Simulation summary

PET-OMAD-S (machine-learned potential) run on Ga7AsP3Sb3 (R3) finished: S-wave velocity of the polycrystalline material = 2.656 km/s, Debye temperature derived from elastic moduli = 306.0 K
PET-OMat-S (machine-learned potential) run on Zn2InYSi2N6 (P1) finished: S-wave velocity of the polycrystalline material = 3.789 km/s, Debye temperature derived from elastic moduli = 543.4 K
EAM (force field) run on W4TaMo3 (Pm) finished: S-wave velocity of the polycrystalline material = 2.789 km/s, Debye temperature derived from elastic moduli = 362.5 K
PBE run on SnSi7 (P-43m) finished: S-wave velocity of the polycrystalline material = 4.256 km/s, Debye temperature derived from elastic moduli = 499.8 K
PBE run on Cs2PbGeCl6 (Fm-3m) finished: S-wave velocity of the polycrystalline material = 1.764 km/s, Debye temperature derived from elastic moduli = 181.2 K
PET-OMat-S (machine-learned potential) run on Na3BSe2S (Cc) finished: S-wave velocity of the polycrystalline material = 1.872 km/s, Debye temperature derived from elastic moduli = 215.2 K
SevenNet-0 (machine-learned potential) run on Mg3Cs3Br5Cl4 (P-1) finished: S-wave velocity of the polycrystalline material = 1.509 km/s, Debye temperature derived from elastic moduli = 158.8 K
PET-OMat-S (machine-learned potential) run on Nb4W8TaMo (Amm2) finished: S-wave velocity of the polycrystalline material = 2.433 km/s, Debye temperature derived from elastic moduli = 317.5 K
PBEsol run on YScTa2O8 (P1) finished: S-wave velocity of the polycrystalline material = 3.044 km/s, Debye temperature derived from elastic moduli = 446.2 K
PBEsol run on Y2Sc4AlGaN8 (Cmmm) finished: S-wave velocity of the polycrystalline material = 5.067 km/s, Debye temperature derived from elastic moduli = 739.1 K
PET-MAD-S 1.6 (machine-learned potential) run on SnIn2Ag7Au2 (Amm2) finished: S-wave velocity of the polycrystalline material = 1.247 km/s, Debye temperature derived from elastic moduli = 157.2 K
PBEsol run on SnSi3O8 (P2) finished: S-wave velocity of the polycrystalline material = 5.358 km/s, Debye temperature derived from elastic moduli = 862.8 K
SevenNet-l3i5 (machine-learned potential) run on RbKH2In2B2P4O18 (P1) finished: S-wave velocity of the polycrystalline material = 2.884 km/s, Debye temperature derived from elastic moduli = 408.4 K
r2SCAN+D3(BJ) run on ZnMgK2F6 (Fm-3m) finished: S-wave velocity of the polycrystalline material = 3.546 km/s, Debye temperature derived from elastic moduli = 502.4 K
PBE+D3(BJ) run on Al2PAs (R3m) finished: S-wave velocity of the polycrystalline material = 3.819 km/s, Debye temperature derived from elastic moduli = 454.3 K
MACE-MPA-0 (machine-learned potential) run on Ga3Ta12Ge (Fm-3) finished: S-wave velocity of the polycrystalline material = 2.164 km/s, Debye temperature derived from elastic moduli = 280.2 K
SevenNet-l3i5 (machine-learned potential) run on Pt4NiLa (Cmmm) finished: S-wave velocity of the polycrystalline material = 1.925 km/s, Debye temperature derived from elastic moduli = 245.0 K
PET-OMat-S (machine-learned potential) run on Na3LiBrCl3 (R3m) finished: S-wave velocity of the polycrystalline material = 1.489 km/s, Debye temperature derived from elastic moduli = 162.9 K
SevenNet-l3i5 (machine-learned potential) run on Ba4F4BrClI2 (I4mm) finished: S-wave velocity of the polycrystalline material = 1.556 km/s, Debye temperature derived from elastic moduli = 168.6 K
PET-OMat-S (machine-learned potential) run on CaBe2AsP (C2/m) finished: S-wave velocity of the polycrystalline material = 3.926 km/s, Debye temperature derived from elastic moduli = 503.6 K
PET-MAD-S 1.6+D3(BJ) (machine-learned potential) run on Rb2B2SeS5 (P2_1) finished: S-wave velocity of the polycrystalline material = 1.862 km/s, Debye temperature derived from elastic moduli = 216.9 K
PBE run on GaIn2AlN4 (Pm) finished: S-wave velocity of the polycrystalline material = 3.511 km/s, Debye temperature derived from elastic moduli = 488.7 K
MACE-MPA-0+D3(BJ) (machine-learned potential) run on Be2Mg2ZnO5 (Imm2) finished: S-wave velocity of the polycrystalline material = 4.121 km/s, Debye temperature derived from elastic moduli = 644.3 K
MACE-MPA-0 (machine-learned potential) run on SnMg4SiO8 (F-43m) finished: S-wave velocity of the polycrystalline material = 4.445 km/s, Debye temperature derived from elastic moduli = 667.0 K
PBE run on Ru2IrAg (Pmmm) finished: S-wave velocity of the polycrystalline material = 2.861 km/s, Debye temperature derived from elastic moduli = 384.6 K
PBE run on Zn4HgSe4Te (Imm2) finished: S-wave velocity of the polycrystalline material = 1.977 km/s, Debye temperature derived from elastic moduli = 221.8 K
PET-OMat-S (machine-learned potential) run on Na3SbSe3S (R3m) finished: S-wave velocity of the polycrystalline material = 1.390 km/s, Debye temperature derived from elastic moduli = 155.6 K
SevenNet-l3i5 (machine-learned potential) run on Zr3HfY4O14 (R-3m) finished: S-wave velocity of the polycrystalline material = 3.862 km/s, Debye temperature derived from elastic moduli = 538.2 K
PET-OMat-S (machine-learned potential) run on Ni9PtCoFe (P3m1) finished: S-wave velocity of the polycrystalline material = 2.978 km/s, Debye temperature derived from elastic moduli = 440.3 K
PET-OMAD-S (machine-learned potential) run on ZnHg3SeSTe2 (Cm) finished: S-wave velocity of the polycrystalline material = 1.414 km/s, Debye temperature derived from elastic moduli = 154.5 K
MACE-MPA-0 (machine-learned potential) run on TiHf3La4O14 (R-3m) finished: S-wave velocity of the polycrystalline material = 3.438 km/s, Debye temperature derived from elastic moduli = 473.6 K
PBE run on GaIn2AlO6 (R3) finished: S-wave velocity of the polycrystalline material = 3.530 km/s, Debye temperature derived from elastic moduli = 526.6 K